Calculated properties

| Crystal | Symmetry | Functional | Remark | Enthalpy of formation [eV/atom] |
|---|---|---|---|---|
| In2OTe2 | I41md | DFT-PBEsol | - | -0.45 |
| lanthanum diarsenide | P21/m | hybrid DFT (HSE06) | - | -1.12 |
| La6ZnGaIn4 | I4/mmm | DFT-PBEsol | - | -0.49 |
| InSb3N2As2 | P3m1 | DFT (LDA) | doubtful: it relaxed to a cell whose proportions differ from the given one's by over 8% | 0.37 |
| CdSiBr6 | R-3 | optB88-vdW | - | -0.89 |
| SrAgP | P-6m2 | SevenNet-0 (machine-learned potential) | - | -0.75 |
| K2SnBr4 | C2/m | DFT (LDA) | - | -1.58 |
| Hf3W3Ge2Si | P-62m | rMS-RPBEl | - | -0.45 |
| ScTi2PdN | I4/mcm | MS0 | - | -1.20 |
| Ca2LaSc | P4mm | DFT (r2SCAN) | - | 0.08 |
| WNb5 | Cmmm | hybrid DFT (HSE06) | - | -0.01 |
| ordered KI0.25Cl0.25Br0.5 | I-4 | PET-OMat-S (machine-learned potential) | - | -1.77 |
| Fe2PbO4 | Fd-3m | DFT (LDA) | not the ground state; doubtful: it includes the strain energy of another functional's geometry | -1.27 |
| TiNiCuAl | P-6m2 | SevenNet-l3i5 (machine-learned potential) | - | -0.42 |
| silver metagermanate | P212121 | PBEsol+D3(BJ) | doubtful: it includes the strain energy of another functional's geometry | -0.79 |
| SrCaMgTeO6 | Cm | r²SCAN+D3(BJ)-ATM | - | -2.59 |
| BaFe2O6 | P-31m | hybrid DFT (HSE06) | not the ground state | -1.44 |
| ZnGa2O4 | Cmcm | MACE-MPA-0 (machine-learned potential) | - | -1.77 |
| LiRbS | P42/mmc | r²SCAN+rVV10 | doubtful: it includes the strain energy of another functional's geometry | -1.01 |
| Ni2Au | I4/mmm | hybrid DFT (HSE06) | doubtful: it relaxed to a cell whose proportions differ from the given one's by over 8% | 0.05 |
| Sr4Ga6O12Te | I-43m | DFT (r2SCAN) | - | -2.39 |
| Cu2HgPbSSe3 | Cm | PET-MAD-S 1.6 (machine-learned potential) | - | -0.28 |
| RuCuGaAl | F-43m | DFT (r2SCAN) | - | -0.30 |
| In3Ga2AsSb4 | R3m | PET-MAD-S 1.6 (machine-learned potential) | - | -0.25 |